[DFT-PBEsol] trigonal Zn7CaO8 in P3m1, (10-10) in-plane biaxial strain of +1.5% (remark: without LO-TO splitting): ω_max(Γ) = 538 cm^-1
[DFT-r2SCAN] cubic PtV3N in Pm-3m: density of states within about 0.2 eV of the Fermi energy = 0.875 states/eV per atom, polarization-averaged intraband plasma energy = 4.613 eV, ⟨ρλ⟩ (orientational average) = 7.744 10⁻¹⁶ Ω m²
[DFT-PBEsol] paramontroseite VO2 in Pnma, (010) in-plane biaxial strain of -2.4%: net magnetic moment μ = 0.3 μB per atom
[DFT-r2SCAN] orthorhombic V2HfC2 in Immm: E_form = -0.8 eV atom⁻¹
[rVV10] trigonal WTaSe3Te in P3m1, (0001) in-plane biaxial strain of +3%: density of states within about 0.2 eV of the Fermi energy = 0.518 states/eV per atom, strain energy Es = 21.55 meV per atom, mean in-plane normal stress in the tension-positive convention = 4.782 GPa
[DFT-PBEsol] InSb, +2% [110] uniaxial strain: frequency of the lowest Γ-point optical mode (negative values denote imaginary frequencies) = 170.0 cm^-1, isotropic average of the lattice thermal conductivity tensor at 300 K = 13.37 W/(m K), directionally averaged lattice thermal conductivity at 300 K without isotope scattering = 13.45 W/(m K); vs measured: unstrained InSb (F-43m): thermal conductivity = 0.17 W/(cm K), or 17 W/(m K) (273 K)
[DFT-r2SCAN] Zn2AsBr in I-42d: harmonic mean of the directional hole effective masses = 0.729 m0
[PET-OMat-S (machine-learned potential)] monoclinic NiPt3Fe2 in C2/m: frequency of the lowest Γ-point optical mode (negative values denote imaginary frequencies) = 96.70 cm^-1
[DFT-PBEsol] GeSi7C2 in R3m, -3% biaxial strain in the (0001) plane: strain perpendicular to the (0001) plane = 1.922 %
[DFT-r2SCAN] triclinic Ba4SiGe3O12 in P1: one-third of the trace of the high-frequency dielectric tensor = 3.014, n∞ (orientational average) = 1.736
[DFT (LDA)] monoclinic WScMgCaO6 in Cm (remark: doubtful: it includes the strain energy of another functional's geometry): E_form = -3.1 eV atom⁻¹
[LAK] monoclinic AlInTe3 in P2_1/m, under +2.4% shear between [010] and [001]: calculated E_gap = 0.8 eV